Computed values

Hf3ZrN4 (space group C2/m), -2% uniaxial strain along [001]
functional: DFT (PBEsol)
largest Hf–ligand distance in the first coordination shell: 2.251 Å
average Poisson strain: 0.576 %

ordered W0.5Mo0.5N (space group P63/mmc), +1% strain applied along the [1-100] axis
functional: DFT-LDA
electronic density of states near the Fermi level (within about 0.2 eV): 0.360 states/eV per atom
uniaxial normal stress (compression negative): 5.221 GPa

SiC3 (space group R3m), +1.5% biaxial strain in the (0001) plane, other dimensions held
functional: SevenNet-0 (machine-learned potential)
strain energy per atom: 7.999 meV per atom
average in-plane stress (σxx + σyy)/2 (tensile > 0): 10.37 GPa

AuLi7O4 (space group R-3m), at a pressure of 16 GPa
functional: MACE-MPA-0 (machine-learned potential)
atomic volume: 10.5 A^3/atom

InGaAl2O6 (space group Cm), -2% uniaxial strain along [100]
functional: HSE06@PBE
theoretical Eg (direct): 4.612 eV

EuZnAlP2 (space group P21/m), +2.25% strain along the [010] axis, no transverse cell relaxation
functional: DFT (PBE)
maximum local spin moment: 6.549 μB
uniaxial normal stress (compression negative): 2.264 GPa

SrVOF4 (space group Fdd2)
functional: PBE+U
total magnetic moment per atom: 0.14 μB/atom

Nb2CoNiSi2 (space group R-3m), on the lattice of W2CoNiSi2
functional: r2SCAN meta-GGA
electronic density of states near the Fermi level (within about 0.2 eV): 0.729 states/eV per atom